First-principles data

Q: What does r2SCAN+rVV10 give for Zn and Hf co-doped wurtzite AlN (8.33% and 8.33% of cation sites, respectively) (film orientation (0001), +3% biaxial strain, single quasi-random Al40Zn4Hf4N48 supercell, lowest unconstrained path located for switching 48 formula units) (remark: not checked against measurements)?
A: The ferroelectric switching barrier is 69.7 meV per formula unit.

Q: What does ωB97X-D3(BJ) give for gaseous SiBr2(OH)2?
A: The electric dipole moment is 0.47 D.

Q: What does PBEsol on HSE06 geometries give for a Si dangling bond (backed by two Si and one O) with P in place of the Si (charge -2; 0.5 Å into the Si from the interface; nearest its centre are P at 0.0 Å, Si at 2.2 Å and Si at 2.2 Å) in a stack of Al2O3 layer on the (001) surface of silicon (remark: atoms' shifts narrowly missed their lab check; one small model of the interface; includes a wider rearrangement of the stack; the defect has rebonded away from its first site)?
A: The defect-induced initial-state Si 2p binding-energy shift averaged over 2 atoms 2.2 Å from the defect center is -0.12 eV, the defect-induced initial-state Al 2p core-level shift for one atom 2.6 Å from the defect center is -0.55 eV, the initial-state ΔBE(O 1s) due to the defect (single atom, lower ΔBE of 2 site types 3.0 Å from defect center) is -1.91 eV, the defect-induced O 1s XPS binding energy shift in the initial-state approximation for the one atom of the higher-valued of 2 types located 3.0 Å from the center of the defect is -0.45 eV, the defect-induced initial-state Si 2p binding-energy shift averaged over 2 atoms 3.5 Å from the defect center is -0.51 eV and the initial-state ΔBE(O 1s) due to the defect (single atom, lower ΔBE of 2 site types 3.6 Å from defect center) is -0.99 eV.

Q: What does ωB97M-V//ωB97X-D3(BJ) give for the gas-phase ligand exchange PtH2(CH3)Cp + BH3 → PtH3Cp + BH2CH3 (remark: not checked against measurements; a lower saddle may exist; part of the path wasn't followed, so the barrier may be higher)?
A: The singlet TS enthalpy at 298 K with respect to the isolated reactants is 66.1 kJ/mol.